We ran DFT-r2SCAN on CuLuS2 [#62] and found that its bulk elastic modulus is 80 GPa.

When GdNa2KBr6 [#146] is calculated with r2SCAN+rVV10, the bulk elastic modulus is 20 GPa.

We ran r2SCAN+rVV10 on SnHgS [#11] and found that its bulk elastic modulus is 19 GPa.

We ran DFT-r2SCAN on ThMnSi2 [Cmcm] and found that its bulk elastic modulus is 102 GPa.